Simulation summary

When a surface Co atom (bonded to H and 7 Si; 0.6 Å below the adsorbate-free surface's top heavy atom) beside reacted SiH(NMe2)3 (split into C6H18N3Si (on Co and Si) and H (on Co)) on Si-terminated bare CoSi$_2$(111) surface (outermost trilayer Si-Co-Si) (areal coverage of 0.91 per square nanometer) is calculated with RPBE ΔSCF on r2SCAN+rVV10 geometries (remark: its lab check passed, but had no case like this; other products may be lower), the binding energy offset of the cobalt 2p3/2 photoemission peak from the substrate's own peak is -0.01 eV.
When a surface Co atom (bonded to 9 Co, and to Ga of the adsorbate; level with the adsorbate-free surface's top heavy atom; one of 3 alike) beside reacted GaMe3 (split into CH3Ga (on Co) and 2 × CH3 (on Co)) on adsorbate-free Co (0001) facet (areal coverage of 1.19 per square nanometer) is calculated with r2SCAN ΔSCF on r2SCAN+rVV10 geometries (remark: its lab check passed, but had no case like this; other products may be lower; about the mean of a spin-split line), the binding energy offset of the cobalt 2p3/2 photoemission peak from the substrate's own peak is -0.06 eV, the Co 2p3/2 BE shift from the substrate line (initial-state part only) is -0.10 eV and the relaxation contribution to the Co 2p3/2 chemical shift with respect to the substrate peak is 0.04 eV.
When a Co atom (bonded to 7 C) of intact adsorbed CoCp(CO)2 on Mo(110)-(2×1) with 0.5 ML of O in threefold hollow sites (areal coverage of 0.89 per square nanometer) is calculated with RPBE ΔSCF on r2SCAN+rVV10 geometries (remark: not checked against measurements; less sure for a transition metal in a compound), the core-level Co 2p3/2 binding-energy shift (relative to Co bonded to 7 C in gaseous CoCp(CO)2, after adding the adsorbate-free surface's work function) is -2.20 eV.
We ran RPBE ΔSCF on r2SCAN+rVV10 geometries on a Co atom (bonded to 7 C, and to 2 Ir of the surface) of intact adsorbed CoCp(CO)2 on 0.25 ML O(fcc)/Ir(111)-(2×2) (areal coverage of 0.98 per square nanometer) (remark: not checked against measurements; partly dissociated, with a bond stretched by over 18%; at best metastable, as a reacted form is lower; a bond of the surface opens; less sure for a transition metal in a compound) and found that its core-level Co 2p3/2 binding-energy shift (relative to Co bonded to 7 C in gaseous CoCp(CO)2, after adding the adsorbate-free surface's work function) is -2.12 eV.
We ran r2SCAN ΔSCF on r2SCAN+rVV10 geometries on a Co atom (bonded to 4 C, and to N and Ti of the surface) of intact adsorbed CoCp(CO)2 on pristine TiN(100) (areal coverage of 0.86 per square nanometer) (remark: not checked against measurements; partly dissociated, with a bond stretched by over 18%; less sure for a transition metal in a compound) and found that its core-level Co 2p3/2 binding-energy shift (relative to Co bonded to 7 C in gaseous CoCp(CO)2, after adding the adsorbate-free surface's work function) is -4.44 eV, its initial-state part of the Co 2p3/2 shift (relative to Co bonded to 7 C in gaseous CoCp(CO)2, after adding the adsorbate-free surface's work function) is -1.47 eV and its final-state (screening) part of the Co 2p3/2 shift (relative to Co bonded to 7 C in gaseous CoCp(CO)2, after adding the adsorbate-free surface's work function) is -2.97 eV.